{"compound": "amorphous SiO₂ bearing 2.1 trimethylsiloxy groups and 2.1 OH groups per nm²", "system": "etch step (*O)3Si(OSi(CH3)3) + H2O(g) → (*O)2Si(OH)(OSi(CH3)3) + *OH (H2O breaking the Si-O back bond), Si site, reactant r(Si-O) = 1.59, 1.61, 1.65, 1.65 Å, rupture of the 1.65 Å bond, A_cell = 1.45 nm²", "method": "transition-state theory on r2SCAN+rVV10", "remark": "this method missed its lab check on barriers; one patch of a glass that a learned potential made; one site of one small amorphous model", "log10 of the rate of crossing the barrier in s⁻¹ (from the gas at 1 Torr, per free site, 25 °C)": -12.3, "log10 of the rate of crossing the barrier in s⁻¹ (from the gas at 1 Torr, per free site, 250 °C)": -6.4, "log10 of the rate of crossing the barrier in s⁻¹ (from the gas at 1 Torr, per free site, 600 °C)": -3.2, "log10 of the rate constant of crossing the barrier in s⁻¹ (from the adsorbed state, 25 °C)": -7.9, "log10 of the rate constant of crossing the barrier in s⁻¹ (from the adsorbed state, 250 °C)": 0.2, "log10 of the rate constant of crossing the barrier in s⁻¹ (from the adsorbed state, 600 °C)": 4.3}
{"compound": "bare hexagonal La2O3(0001)", "system": "band of the Hf-Cl stretch of Cl bonded to Hf (mixed with the La-O stretch of O bonded to Hf and two La; one mode per cell) at the reacting site after the step HfCl4 → HfCl3* + Cl*, 1.2 nm² cell", "method": "r2SCAN+rVV10", "remark": "not checked against measurements; other bonds also changed, which the equation doesn't show; the product may have lower forms", "infrared intensity (per cell, field normal to the surface) [km/mol]": 64}
{"compound": "amorphous gallium-zinc oxide (2:1 Ga:Zn)", "system": "Ga atom (bonded to 4 O; 3.60 Å from the defect) at an O vacancy holding one H (charge -1; as H on metal; the missing O was bonded to 3 Ga; nearest metals Ga at 1.5 Å, Ga at 1.7 Å, Ga at 2.1 Å, Zn at 3.6 Å and Ga at 3.6 Å)", "method": "HSE06 on r2SCAN geometries", "remark": "such values missed their lab check; a learned potential made the glass; metals trap two of the electrons", "quadrupole coupling C_Q of ⁷¹Ga [MHz]": -12.2}
{"compound": "Al₃GaP₄", "space_group": "No. 215", "system": "Pt_Ga defect, chemically ordered alloy", "method": "r2SCAN with HSE06 band edges", "remark": "such peaks were too low in GaN", "emission peak if radiative (hole capture at charge -1) [eV]": 1.17}
{"compound": "reaction TiCpCl3* + H* → TiCl3* + CpH* on Si/Ti-terminated Ti5Si3(0001)", "method": "harmonic transition-state theory on r2SCAN+rVV10//rev-vdW-DF2", "remark": "the same calculation in rev-vdW-DF2 missed its lab check on barriers; run without spin, with rev-vdW-DF2's change with spin added; the program warned about an electronic state; a much lower path may exist; DFT didn't follow the whole path", "log10 of the forward rate constant in s⁻¹ (200 °C, per site at unit coverages)": -16.1, "log10 of the forward rate constant in s⁻¹ (300 °C, per site at unit coverages)": -10.9, "log10 of the forward rate constant in s⁻¹ (400 °C, per site at unit coverages)": -7.3, "log10 of the backward rate constant in s⁻¹ (300 °C, per site at unit coverages)": -14.6}
{"compound": "(112̄0) 4H-SiC with a nitrided SiO₂ dielectric", "system": "N atom (bonded to 1 H at 1.03 Å and 3 Si at 1.88 to 1.90 Å; bonded to the added H; 0.8 Å into the 4H-SiC from the interface) at interstitial H (charge +1; at the interface) in a stack", "method": "r2SCAN ΔSCF on HSE06 geometries", "remark": "atoms' shifts narrowly missed their lab check; one small model of the interface", "core-level N 1s binding energy (from the valence band maximum of 4H-SiC, calibrated to one measured line) [eV]": 399.21}
{"compound": "antiferrodistortive TiSrO₃", "system": "Au_Ti defect, charge -3, atom: O with 1 Ti at 1.86 Å, 1 Au at 1.98 Å and 2 Sr at 2.36 to 2.45 Å, 2.0 Å from the defect", "method": "r²SCAN", "Bader charge of O (ground state) [e]": -1.15, "change in the Bader charge of O (from the perfect crystal) [e]": 0.16}
{"compound": "O vacancy with added F near the amorphous HfO₂/amorphous Al₂O₃ interface", "system": "1.9 Å into the a-HfO₂ from interface 1", "method": "HSE", "remark": "one site in one model; a nearby site is lower; a lower state of another sort isn't counted; this method missed its lab check", "transition level above valence band of amorphous HfO2 (+1/-1) [eV]": 4.46}